DFT results

According to r²SCAN-D4//PBE0-D3(BJ), the gas-phase reaction HfCp2Me2 + HF → HfCpMe2F + CpH (remark: not checked against measurements; the barrier from the reactants' complex may be much higher) has an enthalpy of activation at 298 K (one step, relative to separated reactants) of 40.0 kJ/mol.
At the r2SCAN meta-GGA level, an K atom dissolved interstitially in amorphous Zn₂SiO₄ (net charge +1, mean of the cells) (remark: a learned potential made the glass) shows a Bader charge of K at the transition state of migration of 0.83 e, a total magnetisation at the diffusion saddle point of 0 μB, a K nearest-neighbor distance at the top of the migration barrier of 2.44 Å and a transition-state strain energy of the glass matrix for migration of 2.93 eV.
At the RPBE level, the coincidence interface of NiAl(110) with Ta-terminated WC-type TaN(0001) (periodic interface cell with 13:20 surface cells, 16.1° between the lattices, TaN strain 1.5% × -0.6%) (remark: the same calculation in r2SCAN missed its lab check; an idealized interface) shows an interfacial adhesion energy of 3.55 J/m².
According to r²SCAN+rVV10, a free-standing (010) film of 6 cation layers cut from monoclinic (P21/c) Hf0.5Zr0.5O2 (Hf and Zr in alternate planes, with 1 HF taken up on each face per 27 Å² cell) (remark: not checked against measurements) has an interlayer relaxation between cation layers 1 and 2 relative to the bulk (numbered from the surface, averaged over both faces) of 0.1 %, an interlayer relaxation between cation layers 2 and 3 relative to the bulk (numbered from the surface, averaged over both faces) of 0.3 % and an interlayer relaxation between cation layers 3 and 4 relative to the bulk (numbered from the surface, averaged over both faces) of -0.1 %.